Simulation summary

At the rev-vdW-DF2//r2SCAN+rVV10 level, the reaction HCl(g) → HCl(surface, split or whole) on AlN(10-10), with one OH on each top Al and one H on each top N, after adsorbing 6.5 HCl per nm² (0.93 nm² cell) (remark: not checked against measurements; a rebuilt layer, which a real surface needn't reach; the starting surface has a lower form) shows a mean ΔE_rxn from zero up to this coverage of -1.20 eV and an avg. reaction energy, initial coverage 4.3 nm⁻², final coverage as stated of -1.45 eV. According to ωB97X-D3(BJ), gaseous Fe(CO)2(NO)⁻ (singlet, anion of: dicarbonyl(nitrosyl)iron) (remark: a ground state's spin is unsure) has a centre-to-ligand Fe–C distance of 1.801 Å, a d(Fe–N) of 1.755 Å, an angle between two Fe–C bonds of 96 deg and a C-Fe-N bond angle of 132 deg. At the r2SCAN-D4//ωB97X-D3(BJ) level, the gas-phase dissociative electron attachment e⁻ + NbOBr2 → NbOBr⁻ + Br (remark: not checked against measurements) shows a thermodynamic energy threshold E_thr at 0 K of 2.56 eV. At the DD-RSH-CAM level, a C substitutional on W in tungstenite (S2W) [P6_3/mmc, No. 194] shows a zero-phonon line (ZPL) for electron capture at q = 0 of 1.01 eV, a reorganization energy for electron capture by the q = 0 defect of 0.06 eV, a peak emission energy Eem for electron capture at charge 0 (if radiative) of 0.95 eV and a free-to-bound emission linewidth at 300 K (electron capture in charge state 0) of 0.13 eV. At the HSE level, a Zn substitutional on Hf in hafnon (HfO4Si) (in its lowest form at each charge) (remark: not checked against measurements) shows a ΔEf (q = -2, EF = E_VBM) at a hydrostatic volume change ΔV/V0 = -1.5% of 50 meV, a ΔEf (q = -2, EF = E_VBM) at a hydrostatic volume change ΔV/V0 = +1.5% of -70 meV, a strain-induced shift in formation energy under -2% in-plane biaxial strain on (001), q = -2, EF = E_VBM of -94 meV, a strain-induced shift in formation energy under +2% in-plane biaxial strain on (001), q = -2, EF = E_VBM of -62 meV, a change in defect formation energy at -1% strain under uniaxial stress along [100] for charge state -2, most favorable orientation, Fermi level at the VBM of -17 meV and a change in defect formation energy at +1% strain under uniaxial stress along [100] for charge state -2, most favorable orientation, Fermi level at the VBM of -6 meV. At the harmonic transition-state theory on optB88-vdW//rev-vdW-DF2 level, the CH3N(C)CH2CNCH2* + O* → CH3N(C)CH2CNCH* + OH* step on the (111) surface of Ni (remark: the same calculation in rev-vdW-DF2 missed its lab check on barriers) shows a log10 of the forward rate constant in site⁻¹ s⁻¹ at 200 °C and unit coverages of -1.0, a log10 of the forward rate constant in site⁻¹ s⁻¹ at 300 °C and unit coverages of 1.5, a log10 of the forward rate constant in site⁻¹ s⁻¹ at 400 °C and unit coverages of 3.3 and a log10 of the backward rate constant in site⁻¹ s⁻¹ at 300 °C and unit coverages of 2.1. At the PBEsol + Boltzmann transport with a constant mean free path level, HfIr3B4 [P63/m] (r2SCAN structure) (remark: the same calculation in r2SCAN missed its lab check; so anisotropic that a polycrystal's value can lie far from the mean) shows an ordinary RH at 295 K (H ∥ a, low-field limit, negative if electron-like) of -6.75 ×10⁻¹⁰ m³/C, a RH (ordinary, B → 0, B ∥ c, T = 295 K, negative if electron-like) of 1.89 ×10⁻¹⁰ m³/C and a direction-averaged initial slope dρ_H/dB of the ordinary Hall resistivity at 295 K (negative if electron-like) of -3.87 ×10⁻¹⁰ m³/C. At the r²SCAN level, erbium-doped HfO2 in the polar Pca2_1 phase, Er on 6.25% of cation sites with compensating V_O on 1.56% of O sites (stress-free, one quasi-random Hf30Er2O63 cell) (remark: not checked against measurements) shows a Hill-averaged bulk modulus of 214 GPa and an isotropic aggregate shear modulus, (GV + GR)/2 of 108 GPa. At the ωB97M-V/SMD//B3LYP-D4 level, the first transition state in the aqueous cleavage of the Si-Si bond of Si(SiH3)(NH2)(OH)-SiH3 (a cluster model of silicon with nitrogen) by OH⁻ (3 further explicit waters, etchant at 1 mol/L, associative path; at this point: Si-O forms) shows a Wiberg bond index of the Si–Si bond to the leaving group of 0.89, an IAO partial charge of the central Si of 1.04 e, a net atomic charge of the leaving Si from IAO population analysis of 0.27 e and a bond order (Wiberg) of the nascent Si–O bond of 0.17. According to HSE06 on r2SCAN+rVV10 geometries, a free-standing (001) film of 6 cation layers cut from polar orthorhombic (Pca21) HfO2 (polar axis c, with 2 NH3 taken up on each face per 26 Å² cell, faces named by its polarization as cut) (remark: not checked against measurements; the film left that phase as it relaxed, and what it became depends on the search) has a surface excess energy per unit area relative to the parent crystal and gaseous NH3 at 0 K, averaged over both sides of 0.573 J m-2 and a formation energy relative to monoclinic P21/c bulk and gas-phase NH3 at 0 K of 228.7 meV per cation. At the rev-vdW-DF2 level, Ta((CH3)3CNH2)(NH2)* → Ta(NH2)* + (CH3)3CNH2* on the N-terminated ε-TaN(10-11) surface (remark: this method missed its lab check) shows an activation barrier relative to the adsorbed reactant of 1.17 eV. According to LAK on r2SCAN geometries, an O atom (of a hydroxyl; neighbours Ga at 1.92 Å (which has 4 O), Zn at 1.96 Å (4 O), Zn at 2.39 Å (5 O); H at 0.974 Å; 0.97 Å from the defect) at interstitial H (charge +1; as a hydroxyl; nearest metals Zn at 2.3 Å, Ga at 2.4 Å, Zn at 2.8 Å, Zn at 2.9 Å and Zn at 3.1 Å) in reduced-density amorphous InGaZnO4 (ρ = 5.53 g cm⁻³) (remark: such values missed their lab check; a learned potential made the glass; the sign means little, as η is near 1) has an oxygen-17 quadrupolar coupling C_Q of -6.55 MHz and a ηQ of 0.79. According to ωB97M-V/SMD//B3LYP-D4, the third transition state in the aqueous cleavage of the Si-O bond of Si(OH)2F-OSi(OH)3 (a cluster model of SiO2) by two HF (3 further explicit waters, etchant at 1 mol/L, its parts already together, associative path; at this point: Si-O breaks) has a Si-O WBO (bond to leaving group) of 0.21, an IAO partial charge of the central Si of 2.02 e and a net atomic charge of the leaving O from IAO population analysis of -0.89 e. At the r²SCAN level, arsenic substituted for silicon at the coincidence interface between silicon-terminated CoSi2(111) and beta-Si3N4(0001) (substituting on the most open Si site, one solute atom per 0.49 nm², matched at 4:1 surface cells, rotated by 0°, Si3N4 strained by -1.2% and -1.2%) (remark: not checked against measurements; an idealized interface, with no sites tried inside the Si3N4) shows an energy change on moving the solute from a substitutional site in bulk CoSi2 to the segregation site of -0.11 eV. According to HSE06 (partly with r2SCAN force constants) + T-matrix and Boltzmann transport, a Zn substitutional on Al in alpha-Al2O3 (charge -1, no free-carrier scattering, 1e20 defects/cm³, averaged over directions) (remark: the same calculation in r2SCAN missed its lab check on dopants that give free carriers; the defect's scattering is probably a little low) has a lattice thermal conductivity at 300 K with defect scattering from force-constant changes only of 34.5 W m⁻¹ K⁻¹. At the transition-state theory on r2SCAN+rVV10 level, a single Ag adatom at a close-packed step of Cu(100) (remark: this method missed its lab check on barriers; the prefactor is assumed, and may be tenfold off) shows a frequency per pathway of exchange descent at the step edge at 25 °C of 0.60 s⁻¹, a frequency per pathway of exchange descent at the step edge at 100 °C of 200 s⁻¹, a frequency per pathway of exchange descent at the step edge at 250 °C of 160000 s⁻¹ and a frequency per pathway of exchange descent at the step edge at 400 °C of 6.2e+06 s⁻¹. At the r²SCAN level, a Mg substitutional on Si in low quartz (O2Si) (charge -2) (remark: such values missed their lab check) shows an initial-state EB(defective) − EB(pristine) for O 1s, averaged over 4 atoms 1.9 Å from the defect center of -4.05 eV, an initial-state O 1s core-level binding energy shift relative to the pristine crystal, averaged over 2 atoms at 3.5 Å from the defect center (lower value of 2 inequivalent site types at that distance) of -1.78 eV, an initial-state O 1s core-level binding energy shift relative to the pristine crystal for an atom 3.5 Å from the defect center (higher value of 2 inequivalent site types at that distance) of -1.47 eV, an initial-state O 1s core-level binding energy shift relative to the pristine crystal, averaged over 2 atoms at 3.6 Å from the defect center (lower value of 2 inequivalent site types at that distance) of -1.76 eV, an initial-state O 1s core-level binding energy shift relative to the pristine crystal for an atom 3.6 Å from the defect center (higher value of 2 inequivalent site types at that distance) of -1.45 eV and an O 1s initial-state CLS (binding-energy scale, perfect-crystal reference) of one atom at a distance of 4.0 Å from the defect centre of -1.35 eV. At the transition-state theory on rev-vdW-DF2//r2SCAN+rVV10 level, the reaction GeH3C4H9(g) → GeH2C4H9* + H* (dissociative adsorption) at the two atoms of one dimer (bare Si and bare Si) on otherwise hydrogen-covered, 2×1-reconstructed (001) surface of silicon (2.36 nm² cell) (remark: r2SCAN+rVV10 missed its lab check on barriers) shows a decadic logarithm of the unimolecular rate constant (s⁻¹) for reaction of the adsorbed complex at 400 °C of 10.2, a decadic logarithm of the unimolecular rate constant (s⁻¹) for reaction of the adsorbed complex at 600 °C of 10.7, a decadic logarithm of the unimolecular rate constant (s⁻¹) for reaction of the adsorbed complex at 800 °C of 11.0 and a decadic logarithm of the unimolecular rate constant (s⁻¹) for reaction of the adsorbed complex at 1000 °C of 11.2. At the r2SCAN+rVV10 level, a surface Ru atom (bonded to 2 H and 9 Ru; level with the adsorbate-free surface's top heavy atom) beside the adsorbed product of the step SiH2Cl* → SiH2* + Cl* (earlier: SiH2Cl2 dissociates at its bond to Cl) on clean Ru(0001) (coverage 0.99 per nm²) (remark: two H had left the Si atom beforehand, which the equation doesn't show; the product may have lower forms) shows a Ru-H bond length (min) of 1.84 Å, a longest Ru–H bond of 1.88 Å, a shortest Ru-Ru bond distance of 2.59 Å and a d_max(Ru–Ru) of 2.74 Å. According to r2SCAN+rVV10, the reaction Si-N + HF → Si-F + H-N of one molecule with one Si-N bond in a-SiN:H with 20 at.% H (Si44N62H26 model) (at one 1.76 Å bond picked as typical, with the attacked Si bonded to 4 N, and the leaving N to 3 Si at angles of 120° and 122° to the bond) (remark: barely checked against measurements; the glass is a bond-switching model; probably about 0.2 eV too low, to judge by coupled cluster on molecules; the highest of 2 saddles; the attacked bond doesn't fully break; a higher saddle may lie on the way) has a ΔE‡ (relative to the separated gas molecule and glass) of 0.56 eV and an ETS − E(lowest state of the molecule beside the bond) of 0.97 eV. According to B2GP-PLYP-D3(BJ)//ωB97X-D3(BJ), the gas-phase dissociative ionization e⁻ + MoCp2Me2 → MoCp2Me⁺ + CH3 + 2 e⁻ (remark: not checked against measurements; a ground state's spin is unsure) has a thermodynamic energy threshold E_thr at 0 K of 7.87 eV. According to PBE0-D3(BJ)//ωB97X-D3(BJ), the gas-phase dissociative ionization e⁻ + Ir(MeCp)(C2H4)2 → Ir(MeCp)(C2H4) + C2H4⁺ + 2 e⁻ (remark: not checked against measurements) has a thermodynamic energy threshold E_thr at 0 K of 12.38 eV. At the r²SCAN level, a Mo substitutional on Si in 4H-CSi [P6_3mc, No. 186] (4H polytype, charge +2, on the Si site with 4 C at 1.89 to 1.90 Å, atom: C with 3 Si at 1.93 to 1.94 Å and 1 Mo at 1.94 Å, 1.9 Å from the defect) shows a ground-state q_Bader(C) of -2.17 e and a defect-induced change in the Bader charge on carbon of 0.56 e. According to rev-vdW-DF2, Ag on Pd's site beside a vacancy of Se in free-standing monolayer PdSe2 (pentagonal) (remark: such values missed their lab check) has a donor level (+/0) above Ev of -0.17 eV, a donor ionization energy (+/0) of 1.56 eV, an ε(+1/0) vs. vacuum of -5.77 eV, an acceptor ionization energy (0/-) of 0.89 eV, an acceptor level (0/-) below Ec of 0.50 eV and an ε(0/-1) vs. vacuum of -4.71 eV.